Calculated properties

At the r2SCAN on r2SCAN+rVV10 geometries level, a C atom (in a molecule with no bond to the surface; bonded to 2 O and C) of intact adsorbed acetic acid on α-cristobalite SiO₂(101) surface with 4.9 single silanol groups per nm² (adsorbate coverage of 0.61 per nm²) shows a ground-state partial charge on C from Bader analysis of 1.61 e.